K2H2Se (space group No. 15), on the lattice of K2H2Te by DFT (PBEsol) (remark: without LO-TO splitting) => ω_max(Γ) 4025 cm-1
Ga3AlN4 (space group No. 160), -1.6% uniaxial strain along [11-20] by r2SCAN meta-GGA (remark: without LO-TO splitting) => ω_max(Γ) 790 cm-1
Fr2AuCl5 (space group No. 123), on the lattice of Fr2CuCl5 by DFT (PBEsol) (remark: without LO-TO splitting) => ω_max(Γ) 295 cm-1
LiCu2BiS4 (space group I-42m), +1.5% biaxial strain in the (001) plane, other dimensions held by r2SCAN meta-GGA (remark: without LO-TO splitting) => ω_max(Γ) 369 cm-1
AgLaO2 (space group P63/mmc) by r²SCAN+D4 (remark: without LO-TO splitting) => ω_max(Γ) 453 cm-1
Ti2Ag (space group I4/mmm) by AM05 (remark: without LO-TO splitting) => ω_max(Γ) 296 cm-1
Na4BaSb2 (space group No. 166) by DFT (PBEsol) (remark: without LO-TO splitting) => ω_max(Γ) 199 cm-1
BeZn3S3Se (space group No. 160) by DFT (PBEsol) (remark: without LO-TO splitting) => ω_max(Γ) 494 cm-1